First-principles data

initially bare C-type (bixbyite) Y2O3(111) after HF adsorption to a surface coverage of 3.1 per square nanometer, surface area of 1.94 nm² per cell; r2SCAN+rVV10; vacuum potential energy step change from the unmodified surface, relative to the deep-slab potential -0.76 eV
the aqueous oxidation of the Si-Si bond of SiF-Si across the dimer of a nine-atom cage cut from Si(100) and capped with H (a cluster model of silicon) by HO2⁻, 3 further explicit waters, etchant at 1 mol/L, multistep oxidation; ωB97M-V/SMD//B3LYP-D4 (remark: this method missed its lab check); G_rel of the product complex (25 °C, reference: infinitely separated reactants) -527.9 kJ/mol
Cu2O (space group Pn-3m), H(i)-H(i) pair, lowest formation energy configuration for each q; DD-r2SCAN (remark: not checked against measurements); ΔV_rel (q = +1, E_F = E_V) 12.7 Å³; relaxation volume for q = +1, E_F at the CBM 16.0 Å³
aqueous-phase deprotonation [Mn(NH3)(H2O)5]³⁺ → [Mn(NH3)(OH)(H2O)4]²⁺ + H⁺; ωB97M-V/SMD//B3LYP-D4 with 12 explicit outer waters (remark: this method missed its lab check; the method's mean absolute error on like measurements is 1.6 log units; a structure keeps a stray imaginary mode); acid dissociation exponent at 25 °C 0.0; standard reaction Gibbs energy at 25 °C 0.1 kJ/mol
AlN (space group P63mc), ordered alloy with Y substituting for 1 of 2 Al atoms, wurtzite, charge-neutral AlYN2 supercell, space group P3m1, Y occupying entire (0001) planes, uniaxial tension along [0001], other stress components relaxed; r²SCAN; lateral strain in the [2-1-10] direction at 1% elongation -0.4 %; lateral strain in the [2-1-10] direction at 2.5% elongation -0.9 %; lateral strain in the [2-1-10] direction at 5% elongation -1.7 %; lateral strain in the [2-1-10] direction at 7.5% elongation -2.3 %; lateral strain in the [2-1-10] direction at 10% elongation -2.9 %; lateral strain in the [2-1-10] direction at 12.5% elongation -3.3 %
amorphous In-Zn oxide (In:Zn = 2:1), O atom (bonded to 3 In; 1.90 Å from the defect) at interstitial H (charge -1; as a hydroxyl; nearest metals In at 2.5 Å, In at 2.8 Å, In at 2.8 Å, In at 3.1 Å and In at 3.4 Å); HSE06 on r2SCAN geometries (remark: such values missed their lab check; a learned potential made the glass; metals trap two of the electrons, and in HSE06 such forms are almost never as stable as charge +1; includes a lasting rearrangement of the glass); ¹⁷O QCC (C_Q) 4.19 MHz
adsorbed CF3 on bare Ir(111), not dissociated, surface concentration 0.98E14 cm-2; r2SCAN+rVV10; E_def(surface) 0.12 eV; adsorbate preparation energy 0.30 eV; adsorbate-surface interaction energy relative to the deformed fragments -2.87 eV; dispersion component of the adsorption energy from the nonlocal correlation functional -0.28 eV; change in zero-point vibrational energy on adsorption 0.03 eV; ω_max of the adsorbate (harmonic) 1024 cm^-1
stepped 4H-SiC(000-1) surface with bilayer steps, H-terminated except at the reaction site, reaction C2H2(g) → C2H2* (addition to dangling bonds; one C atom bonds to each site) at an atom of a step's edge and a top atom bonded to it (bare Si and bare C), A = 2.62 nm² per surface cell; transition-state theory on RPBE//r2SCAN+rVV10 (remark: r2SCAN+rVV10 missed its lab check on barriers); log10 of the rate in s⁻¹ per unoccupied site for gas-phase reactant at 1 Torr crossing the barrier at 1100 °C 1.0; log10 of the rate in s⁻¹ per unoccupied site for gas-phase reactant at 1 Torr crossing the barrier at 1350 °C 1.4; log10 of the rate in s⁻¹ per unoccupied site for gas-phase reactant at 1 Torr crossing the barrier at 1600 °C 1.6
Al(CH3)3/NiAl(110) with mixed Al/Ni termination; detailed balance with unit sticking on r2SCAN+rVV10//rev-vdW-DF2 (remark: the same calculation in rev-vdW-DF2 missed its lab check on binding energies); log10 of the desorption rate constant in s⁻¹ at 200 °C 6.8; log10 of the desorption rate constant in s⁻¹ at 300 °C 8.6; log10 of the desorption rate constant in s⁻¹ at 400 °C 9.9
Ga interstitial in hydrogenated amorphous silicon (a-Si:H, 10 at.% H), in charge state +1, mean value across supercells; r²SCAN (remark: not checked against measurements; a learned potential made the glass; a saddle is unconfirmed; may be too low, as a lower state was found); effective migration barrier over 10 Å, measured from the lowest site 2.36 eV
nitrogen diffusion from below toward the Ru(0001) surface, weakest-bound N_ads of 3 per cell (5.2 atoms nm⁻²), starting 2.15–4.3 Å below the surface and ending in the first 2.15 Å below it, both at minimum-energy sites, coadsorbates staying on the surface; r2SCAN+rVV10 on rescaled rev-vdW-DF2 geometries (remark: not checked against measurements); overall barrier height excluding zero-point energy 1.38 eV
CH3CH2CH3 on Al-terminated Al3Ti(110); RPBE//rev-vdW-DF2 (remark: the same calculation in rev-vdW-DF2 missed its lab check); adsorption energy ΔE_ads (exothermic negative) 0.11 eV; E_f (vs. CH4(g), H2(g)) 1.72 eV